Within r2SCAN meta-GGA, RuNb4S8 (ruthenium niobium sulfide) (space group P63/mmc, hexagonal) is found to have an absorptive part of the interband relative permittivity at 0.5 eV of 20, an absorptive part of the interband relative permittivity at 0.75 eV of 22, an absorptive part of the interband relative permittivity at 1 eV of 11, an absorptive part of the interband relative permittivity at 1.25 eV of 8.4, an absorptive part of the interband relative permittivity at 1.5 eV of 6.7 and an absorptive part of the interband relative permittivity at 2 eV of 5.9.
La2PdAg intermetallic (space group Amm2, orthorhombic) was studied in r2SCAN meta-GGA, where its absorptive part of the interband relative permittivity at 0.5 eV equals 58, its absorptive part of the interband relative permittivity at 0.75 eV equals 39, its absorptive part of the interband relative permittivity at 1 eV equals 28, its absorptive part of the interband relative permittivity at 1.25 eV equals 22, its absorptive part of the interband relative permittivity at 1.5 eV equals 16 and its absorptive part of the interband relative permittivity at 2 eV equals 12.
FeInO (iron indium oxide) (space group P4/mmm, tetragonal) was studied in r2SCAN+rVV10, where its absorptive part of the interband relative permittivity at 0.5 eV equals 44, its absorptive part of the interband relative permittivity at 0.75 eV equals 30, its absorptive part of the interband relative permittivity at 1 eV equals 28, its absorptive part of the interband relative permittivity at 1.25 eV equals 19, its absorptive part of the interband relative permittivity at 1.5 eV equals 19 and its absorptive part of the interband relative permittivity at 2 eV equals 13.
Within r2SCAN meta-GGA, Zn9In3Ga2 (space group Immm) is found to have an absorptive part of the interband relative permittivity at 3 eV of 6.1 and an absorptive part of the interband relative permittivity at 5 eV of 1.2.
Sc6MgIn5 intermetallic (space group Immm, orthorhombic) was studied in r2SCAN meta-GGA, where its absorptive part of the interband relative permittivity at 0.5 eV equals 17, its absorptive part of the interband relative permittivity at 0.75 eV equals 20, its absorptive part of the interband relative permittivity at 1 eV equals 30, its absorptive part of the interband relative permittivity at 1.25 eV equals 40, its absorptive part of the interband relative permittivity at 1.5 eV equals 31 and its absorptive part of the interband relative permittivity at 2 eV equals 22.
Within r2SCAN meta-GGA, NbMnCoPt intermetallic (space group Pmmm, orthorhombic) is found to have an absorptive part of the interband relative permittivity at 3 eV of 26 and an absorptive part of the interband relative permittivity at 5 eV of 8.2.
Ca2AgSi (calcium silver silicide) (space group Fm-3m, cubic) was studied in r2SCAN meta-GGA, where its absorptive part of the interband relative permittivity at 0.5 eV equals 2.7, its absorptive part of the interband relative permittivity at 0.75 eV equals 23, its absorptive part of the interband relative permittivity at 1 eV equals 21, its absorptive part of the interband relative permittivity at 1.25 eV equals 11, its absorptive part of the interband relative permittivity at 1.5 eV equals 16 and its absorptive part of the interband relative permittivity at 2 eV equals 15.
Nb6ZnIn intermetallic (space group Cmmm, orthorhombic) was studied in r2SCAN meta-GGA, where its absorptive part of the interband relative permittivity at 0.5 eV equals 53, its absorptive part of the interband relative permittivity at 0.75 eV equals 51, its absorptive part of the interband relative permittivity at 1 eV equals 48, its absorptive part of the interband relative permittivity at 1.25 eV equals 43, its absorptive part of the interband relative permittivity at 1.5 eV equals 38 and its absorptive part of the interband relative permittivity at 2 eV equals 31.
Within r2SCAN meta-GGA, CoFeS4 (space group P2/m) is found to have an absorptive part of the interband relative permittivity at 3 eV of 15 and an absorptive part of the interband relative permittivity at 5 eV of 8.2.
Within r2SCAN meta-GGA, CaLaPtAg intermetallic (space group Amm2, orthorhombic) is found to have an absorptive part of the interband relative permittivity at 0.5 eV of 72, an absorptive part of the interband relative permittivity at 0.75 eV of 38, an absorptive part of the interband relative permittivity at 1 eV of 27, an absorptive part of the interband relative permittivity at 1.25 eV of 20, an absorptive part of the interband relative permittivity at 1.5 eV of 15 and an absorptive part of the interband relative permittivity at 2 eV of 11.
Within r2SCAN meta-GGA, Cu7Al (space group Fm-3m) is found to have an absorptive part of the interband relative permittivity at 3 eV of 6.7 and an absorptive part of the interband relative permittivity at 5 eV of 6.0.
TbCoSi2 (terbium cobalt silicide) (space group Cmcm, orthorhombic) was studied in r2SCAN meta-GGA, where its absorptive part of the interband relative permittivity at 3 eV equals 12 and its absorptive part of the interband relative permittivity at 5 eV equals 9.7.
Within r2SCAN meta-GGA, Pd6Au2BP (space group R-3, rhombohedral) is found to have an absorptive part of the interband relative permittivity at 3 eV of 13 and an absorptive part of the interband relative permittivity at 5 eV of 7.1.
Within r2SCAN+rVV10, SnTe3 (tin telluride) (space group Cmcm, orthorhombic) is found to have an absorptive part of the interband relative permittivity at 0.5 eV of 53, an absorptive part of the interband relative permittivity at 0.75 eV of 33, an absorptive part of the interband relative permittivity at 1 eV of 24, an absorptive part of the interband relative permittivity at 1.25 eV of 23, an absorptive part of the interband relative permittivity at 1.5 eV of 21 and an absorptive part of the interband relative permittivity at 2 eV of 21.
ScHf4Zr3N8 (scandium hafnium zirconium nitride) (space group R-3m, rhombohedral) was studied in r2SCAN meta-GGA, where its absorptive part of the interband relative permittivity at 0.5 eV equals 90, its absorptive part of the interband relative permittivity at 0.75 eV equals 22, its absorptive part of the interband relative permittivity at 1 eV equals 8.2, its absorptive part of the interband relative permittivity at 1.25 eV equals 3.9, its absorptive part of the interband relative permittivity at 1.5 eV equals 2.2 and its absorptive part of the interband relative permittivity at 2 eV equals 0.96.
MnIrZn2 intermetallic (space group I4/mmm, tetragonal) was studied in r2SCAN meta-GGA, where its absorptive part of the interband relative permittivity at 3 eV equals 14 and its absorptive part of the interband relative permittivity at 5 eV equals 7.7.